DFT (PBEsol) run on MgZnSe2 (R-3m, No. 166), neutral H_i, 28-atom cell, from the pure elements (remark: doubtful: it includes the strain energy of another functional's geometry) finished: E_f = 0.96 eV